Compound, Case, Functional, Remark, C_Q (e²qQ/h) of ⁷¹Ga [MHz]
amorphous Ga2O3, "Ga atom (bonded to 4 O; 3.05 Å from the defect) at an O vacancy (charge +2; the missing O was bonded to 3 Ga; nearest metals Ga at 2.1 Å, Ga at 2.1 Å, Ga at 2.2 Å, Ga at 3.1 Å and Ga at 3.1 Å)", HSE06 on r²SCAN geometries, such values missed their lab check; a learned potential made the glass, -24.0
"indium gallium oxide (amorphous, 1 In per 5 Ga)", "Ga atom (bonded to 4 O; 3.78 Å from the defect) at an O vacancy holding one H (charge -1; as H on metal; the missing O was bonded to 1 In and 2 Ga; nearest metals In at 1.8 Å, Ga at 2.0 Å, Ga at 2.2 Å, Ga at 3.3 Å and Ga at 3.5 Å)", HSE06 on r²SCAN geometries, "such values missed their lab check; a learned potential made the glass; metals trap two of the electrons, and in HSE06 such forms are almost never as stable as charge +1", 23.3